Computed values

gas-phase reaction InH2(OMe) → InH3 + HCHO by ωB97M-V//PBE0-D3(BJ) (remark: not checked against measurements) -> enthalpy of reaction at 298 K 118.5 kJ/mol, Gibbs free energy of reaction at 298 K and 1 bar 80 kJ/mol, Gibbs free energy of reaction at 500 K and 1 bar 53 kJ/mol, Gibbs free energy of reaction at 700 K and 1 bar 26 kJ/mol
gas-phase reaction Al(iPr)Cl2 → AlHCl2 + propene by PBE0-D3(BJ) (remark: not checked against measurements) -> enthalpy of reaction at 298 K 122.0 kJ/mol, ΔrS(298 K, 1 bar) 156 J/(mol K)
the gas-phase reaction NbO(OtBu)3 → NbO(OH)(OtBu)2 + Me2C=CH2 by ωB97M(2)//PBE0-D3(BJ) (remark: not checked against measurements) -> enthalpy of reaction at 298 K 80.7 kJ/mol
the gas-phase reaction RuO4 + Si(OH)(NH2)3 → RuO3(OSi(NH2)3)(OH), second reactant: a molecular model of a silanol on nitride; surface modeled: silicon nitride by ωB97M-V//ωB97X-D3(BJ) (remark: not checked against measurements; a species has a lower, rearranged form) -> ΔH_rxn at 298 K 94.1 kJ/mol, ΔGr at 1 bar and 100 °C 157.3 kJ/mol, ΔGr at 1 bar and 200 °C 175.2 kJ/mol, ΔGr at 1 bar and 300 °C 193.1 kJ/mol, ΔGr at 1 bar and 400 °C 210.9 kJ/mol
the gas-phase addition MoOCl4 + SiH2Cl2 → Mo(SiH2ClO)Cl5 by PBE0-D3(BJ)//ωB97X-D3(BJ) (remark: not checked against measurements) -> ΔH_rxn at 298 K 44.2 kJ/mol
the gas-phase protolysis Ga(CH3)3 + H2O2 → Ga(CH3)2(OOH) + CH4 by PW6B95-D3(BJ)//ωB97X-D3(BJ) -> ΔH_rxn at 298 K -97.8 kJ/mol
gas-phase reaction Ru(Me-amd)2(CO)2 → Ru(Me-amd)(CO)2 + Me-amd, Me-amd: N,N'-dimethylacetamidinate by r²SCAN+rVV10//PBE0-D3(BJ) (remark: not checked against measurements) -> enthalpy of reaction at 298 K 295.1 kJ/mol
gas-phase formation of RhF5I and HF from RhF6 and HI by protonolysis by r²SCAN-D4//ωB97X-D3(BJ) (remark: the same calculation in ωB97M-V missed its lab check on transition metals' reaction enthalpies; spin-contaminated; a ground state's spin is unsure) -> ΔH_rxn at 298 K -81.8 kJ/mol
the gas-phase reaction C2H6 → C2H4 + H2 by r²SCAN-D4//PBE0-D3(BJ) (remark: not checked against measurements) -> enthalpy of reaction at 298 K 146.1 kJ/mol
gas-phase reaction TeH(NEt2) → TeH(NHEt) + C2H4 by ωB97M(2)//PBE0-D3(BJ) (remark: not checked against measurements) -> enthalpy of reaction at 298 K 79.7 kJ/mol
gas-phase formation of Ga(NH2NH)(CH3)2 and CH4 from Ga(CH3)3 and N2H4 by protonolysis by CCSD(T)//ωB97X-D3(BJ) -> ΔH_rxn at 298 K -69.0 kJ/mol
the gas-phase oxidative addition Ru(tmm)(CO)2 + HI → RuH(tmm)I(CO)2, tmm: trimethylenemethane by ωB97M-V//ωB97X-D3(BJ) (remark: this method missed its lab check on transition metals' reaction enthalpies; a species has a lower, rearranged form; a species is a high-lying triplet, not what would really form) -> ΔH_rxn at 298 K 32.9 kJ/mol, ΔGr at 1 bar and 100 °C 77.0 kJ/mol, ΔGr at 1 bar and 200 °C 89.2 kJ/mol, ΔGr at 1 bar and 300 °C 101.2 kJ/mol, ΔGr at 1 bar and 400 °C 113.1 kJ/mol